* α-quartz SiO2(0001) with 9.7 geminal silanols per nm², band of the O-H stretch of hydrogen-bonded OH bonded to Si (the lower in wavenumber of 2 such; 7 modes per cell), 1.4 nm² surface cell: DFT (PBEsol) (remark: not checked against measurements) IR band intensity per simulation cell (electric field along the surface normal) 30 km/mol
* otherwise H-terminated Si(110), band of the Si-Cl stretch of Cl bonded to Si (one mode per cell) at the reacting site before the step SiH2Cl* → SiH* + HCl(g) (at two bonded surface atoms (Si-SiH2Cl and Si-H)), 1.3 nm² surface cell: r2SCAN+rVV10 (remark: not checked against measurements; this method's intensities are noisy on Si and Ge, and weak ones by twofold or more) IR band intensity per simulation cell (electric field along the surface normal) 28 km/mol
* otherwise H-covered Ge(001)-2×1, with its top layer of Si, band of the twist of SiH2 bonded to two Ge (one mode per cell) at the reacting site before the step Cl* + H* → HCl(g) (with both atoms from the first of two neighbouring top atoms that aren't dimerised (SiH-Cl and SiH-H); each site atom also has an outer H), 2.6 nm² surface cell: r2SCAN+rVV10 (remark: not checked against measurements; this method's intensities are noisy on Si and Ge, and weak ones by twofold or more) IR band intensity per simulation cell (electric field along the surface normal) 0.0 km/mol
* hydroxylated (1̄11)-oriented monoclinic ZrO₂ surface with 4.5 × 10¹⁴ bridging OH/cm², band of the bend of OH bonded to two Zr (the higher in wavenumber of 2 such; 4 modes per cell) at the reacting site before the step O-H* + MoO2Cl2 → O-MoO2Cl* + HCl, 1.3 nm² surface cell: DFT (PBEsol) (remark: not checked against measurements) IR band intensity per simulation cell (electric field along the surface normal) 36 km/mol